Computed values

- Fe1 O6 Pb1 Sr2 in #87: r2SCAN-L (remark: not the ground state) DOS within ~0.2 eV of EF 0.170 states/eV per atom, spin polarisation of the electronic states near the Fermi level -21.23 %, highest spin moment of any atom 2.625 μ_B
- MoPt2Se6 in C2/m: r2SCAN+rVV10 E_f -0.4 eV per atom
- Cd1 O2 S12 Sn4 Sr4 Zn1 in #81: DFT (PBEsol) lowest zone-center optical phonon frequency (negative if imaginary) 48.32 1/cm, direction-averaged optical dielectric constant 5.322, long-wavelength index of refraction (isotropic average) 2.307
- Te in #221, external pressure of 1.5 GPa: r2SCAN meta-GGA calculated energy band gap 0.0 eV; vs observed: Te (trigonal) at ambient pressure: band gap 0.33 eV (300 K, direct)